Computed values

With r2SCAN meta-GGA, we obtain for Mg2SnO3 (P2/m) a ρ of 4.899 g/cm3, an average nearest-neighbor distance of 2.077 angstrom, a lattice constant a of 6.037 angstrom, a b-axis length of 3.087 angstrom, a length of lattice vector c of 7.842 angstrom and a cell angle beta (conventional cell) of 92.82 degrees.
With r2SCAN meta-GGA, we obtain for α-molybdenum diboride (uniaxial strain ε = +0.5% along [1-100]) a ⟨ε⊥⟩ of -0.144 %.